DFT results

According to PBEsol, Ti2Ni2GaBi (I-42d) has a hole conductivity effective mass (directional harmonic mean) of 0.946 mₑ.